DFT results

At the r2SCAN level, a Zn atom (with a share of the trapped electrons; neighbours O at 1.87, 2.04 and 2.10 Å; nearest metal In at 2.52 Å; 3.88 Å from the defect) at interstitial H (charge -1; as a hydroxyl; nearest metals Zn at 2.3 Å, Zn at 2.6 Å, In at 2.7 Å, In at 2.9 Å and In at 2.9 Å) in a-InGaZnO (In:Ga:Zn = 5:1:6) (remark: a learned potential made the glass; it may ionize in a larger cell; metals trap two of the electrons, and in HSE06 such forms are almost never as stable as charge +1; includes a lasting rearrangement of the glass) shows a sphere-projected s population difference for the same atom (defective minus defect-free) of 0.06.
At the r2SCAN level, a Ga atom (with a share of the trapped electrons; neighbours O at 1.89, 1.91 and 1.96 Å; nearest metal Ga at 2.49 Å; 2.65 Å from the defect) at interstitial H (charge -1; as a hydroxyl; nearest metals In at 2.3 Å, Ga at 2.5 Å, Ga at 2.6 Å, Ga at 2.7 Å and Zn at 3.0 Å) in a-InGaZnO (In:Ga:Zn = 2:3:1) (remark: a learned potential made the glass; metals trap two of the electrons, and in HSE06 such forms are almost never as stable as charge +1; includes a lasting rearrangement of the glass) shows a sphere-projected s population difference for the same atom (defective minus defect-free) of 0.10.